DFT results

Task: estimate the DFT-r2SCAN result for rhombohedral In<sub>2</sub>Zn<sub>2</sub>CdO<sub>6</sub> [R3m, no. 160] (+1.5% equibiaxial strain in (11-20)).
Answer: softest optical mode frequency at q = 0 (negative if unstable) 43.05 1/cm